Calculated properties

The (010) face of monoclinic BiSbSe₃ (Cc) (11.2 Å film) was studied in PBEsol, where its surface energy equals 0.16 J/m2.
S-site O in trigonal Bi₃Te₂S (P3̄m1) (1 in 6) was studied in PBE+D3 (remark: doubtful: it includes the strain energy of another functional's geometry), where its substitution energy equals -0.35 eV.
Within PBEsol, the (110) surface of LiAuCuIn (F-43m) (4.4 Å film) is found to have a work function of 3.79 eV.
The (100) surface of Ti2Mo2CN (Imm2) (8.4 Å film) was studied in r²SCAN, where its density of states within about 0.2 eV of the Fermi level equals 0.670 states/eV per atom.
A neutral O-site vacancy in hexagonal Zr₃O (P6₃22) (24-atom cell, Zr-rich) was studied in PBE (remark: doubtful: it includes the strain energy of another functional's geometry), where its defect formation energy equals 0.07 eV.
Within SevenNet-l3i5 (machine-learned potential), rhombohedral scandium oxide (R3̄c) is found to have an energy of formation of -3.52 eV/atom. Measurements on Sc2O3 (Ia-3) find a formation enthalpy of -1918.8 kJ/mol (298 K).
monoclinic SnGeSe₃S (Pm) was studied in r2SCAN+D3(BJ) (remark: doubtful: the gap is so narrow that the bands may be inverted), where its hole mass (harmonic mean over directions) equals 0.523 m_e.
Within r²SCAN, Si-site Sb in orthorhombic ordered Ge₀.₈₇₅Si₀.₁₂₅ (Pmn2₁) (1 in 4) is found to have a lattice constant a of 4.034 Å, a lattice constant b of 13.15 Å, a lattice constant c of 6.949 Å, a mean distance from the doped site to its 4 nearest neighbours of 2.642 Å and a change in volume per atom of 2.821 %.
Within PBE+D3, the (001) face of B1 indium nitride (4.7 Å film) is found to have a work function of 4.32 eV.
A neutral Zn-site vacancy in orthorhombic ordered Mg₀.₅Zn₀.₅F₂ (Cmmm) (under -2% of biaxial strain in the (001) plane ({001} on the underlying tetragonal axes), 24-atom cell, from the pure elements) was studied in LDA, where its defect formation energy equals 9.43 eV.
Within PBE, cubic ordered Zn₀.₇₅Cd₀.₂₅Te (P4̄3m) is found to have a calculated band gap of 0.88 eV.
Within LDA, the (112̄0) face of rhombohedral bismuth (R3̄m) (6.9 Å film) (remark: doubtful: it includes the strain energy of another functional's geometry) is found to have a surface energy of 0.52 J/m2. When Bi (phase not stated) is measured, the mean surface energy is 0.55 J/m² (523 K, approximate value).
Within PBE, monoclinic In₂Ga₂PSb₃ (C2) is found to have a mean distance from Sb to its 4 nearest neighbours of 2.772 Å.
A neutral Cr vacancy (6-fold site) in a sheet of Cr3AlO4Cl4 (24-atom cell) was studied in PBEsol (remark: doubtful), where its ionization energy equals 6.11 eV.
A neutral Si-on-Ge antisite (site 4 of 5) in orthorhombic ordered Si₀.₅Ge₀.₅ (Imm2) (50-atom cell, Ge-rich) was studied in LAK (remark: doubtful: it includes the strain energy of another functional's geometry), where its defect formation energy equals -0.12 eV.
Within PBEsol, C-site Si in trigonal Y₂CH₂ (P3̄m1) (1 in 6) is found to have a substitution energy of 0.62 eV.
Within HSE06, orthorhombic KNaAu₂S₂ (Amm2) is found to have a calculated band gap of 2.91 eV.
The (010) face of orthorhombic lithium tantalate (Cmcm) (11.3 Å film) was studied in PBEsol, where its surface energy equals 3.15 J/m2.
Within PET-OMat-S (machine-learned potential), In2CS (R3m) is found to have a shear modulus (Hill average) of 31.04 GPa, a Young's modulus (Hill average) of 79.84 GPa, an elastic constant C11 of 125.1 GPa, an elastic constant C12 of 44.70 GPa, an elastic constant C13 of 27.75 GPa and an elastic constant C33 of 112.4 GPa.
Within PBE+D3(BJ), a neutral Se-on-S antisite in hexagonal TiMoS₂Se₂ (P6̄m2) (24-atom cell) is found to have a density of states within about 0.4 eV of the Fermi level of 0.365 states/eV per atom.
tetragonal CsPbBr₂Cl (P4/mmm) was studied in PET-OMAD-S (machine-learned potential) (remark: doubtful: the cell and its end members may not have kept one structure), where its energy of mixing from CsPbBr3 and CsPbCl3 in the Pm-3m structure equals 1.153 meV/atom.
Within PBE, S-site Cl in spinel CuTi₂S₄ (6.25% Cl) is found to have a lattice constant a of 10.04 Å, a mean distance from the doped site to its 4 nearest neighbours of 2.594 Å and a change in volume per atom of 0.723 %.
The (010) face of orthorhombic WVO₄ (Cmmm) (13.7 Å film) was studied in PBE, where its net moment equals 0.37 μB/atom.
Pb substituting for Sn in Si4Ge3Sn (P3m1) (1 in 4) was studied in PBEsol, where its lattice constant a equals 3.990 Å, its lattice constant c equals 13.19 Å, its mean distance from the doped site to its 4 nearest neighbours equals 2.583 Å and its change in volume per atom equals 0.488 %.